SiH₃(OH)/Cu(111), clean surface (coverage 1.14 per nm², intact) was studied in RPBE (remark: the same calculation in r2SCAN+rVV10 missed its lab check; at best metastable, as a reacted form is lower in r2SCAN+rVV10), where its electronic adsorption energy ΔE_ads, exothermic negative equals -0.03 eV.

A Zn atom (bonded to 4 O and 1 H; to 5 O without the defect; 2.21 Å from the defect) at an O vacancy holding one H (charge +1; as H on metal; the missing O was bonded to 2 In and 2 Zn; nearest metals In at 2.0 Å, Zn at 2.2 Å, Zn at 2.2 Å, In at 2.6 Å and Zn at 3.2 Å) in InGaZnO₄ with an amorphous structure was studied in HSE06 on r²SCAN geometries (remark: such values missed their lab check; a learned potential made the glass), where its zinc-67 quadrupolar coupling C_Q equals 22.7 MHz.

one Br atom on free-standing monolayer h-BN with a four-atom hole (one N and its three neighbours) whose 6 rim atoms are replaced by O was studied in rev-vdW-DF2 on r²SCAN+rVV10 geometries (remark: r2SCAN+rVV10 missed the one such barrier measured; the atom probably desorbs more easily than it passes; partly strain, at r2SCAN+rVV10's lattice constant), where its sheet-crossing barrier Eb referenced to the landing site equals 1.68 eV.

The reaction Ga(SCH3)* + F* + CH3SH(g) → Ga(SCH3)2* + HF(g) at a top Ga atom (originally bonded to 3 F and 2 O) on fluorinated β-Ga₂O₃(010), θ(F) = 11.6 nm⁻² (1.37 nm² cell) was studied in rev-vdW-DF2//r²SCAN+rVV10 (remark: not checked against measurements; a state may be metastable; the surface is metastable, as it has a lower form), where its ΔE_uptake of the ligand equals -0.21 eV.

Within GGA-PBEsol, an Al vacancy defect in Al₆Re [Cmcm] (remark: the same calculation in r2SCAN missed its lab check on diffusion in compounds) is found to have an effective formation energy at 300 °C and exact stoichiometry of 1.25 eV.

Within rev-vdW-DF2, the CH₄* → CH₃* + H* step on an Rh(111) surface pre-dosed with 7.9 CH₃ per nm² (1.01 nm² cell) (remark: the barrier may be too high, as the path starts above the reactants' lowest state; the layer rearranges into a higher form than its reference, and a lower one may exist; the search may have missed a lower arrangement of the layer) is found to have a C-H bond length in the transition state (breaking bond) of 1.52 Å, an abs(ν_imag) at the TS, rigid slab of 857 cm-1, a net atomic Bader charges summed over the adsorbate in the transition state of -0.04 e and a ΔZPE‡ (forward) of -0.10 eV.

a copper adatom on ruthenium (10-10) was studied in transition-state theory on RPBE with PBEsol's prefactor (remark: the same calculation in r2SCAN+rVV10 missed its lab check on barriers; the program warned about an electronic state; the slab's magnetism may be an artefact), where its rate constant k_hop(25 °C) per path, second easiest direction equals 31 s⁻¹, its rate constant k_hop(100 °C) per path, second easiest direction equals 5000 s⁻¹, its rate constant k_hop(250 °C) per path, second easiest direction equals 1.6e+06 s⁻¹ and its rate constant k_hop(400 °C) per path, second easiest direction equals 4.1e+07 s⁻¹.

Within r²SCAN, an O atom (bonded to 1 Ga and 2 Zn; 3.67 Å from the defect) at an O vacancy (charge +2; the missing O was bonded to 1 Ga and 2 Zn; nearest metals Zn at 2.4 Å, Zn at 2.6 Å, Ga at 2.8 Å, Ga at 3.4 Å and Ga at 3.4 Å) in a-In–Ga–Zn–O with cation ratio In:Ga:Zn = 1:3:2 (remark: such values missed their lab check; a learned potential made the glass) is found to have a C_Q(¹⁷O) of 3.14 MHz and a ηQ of 0.48.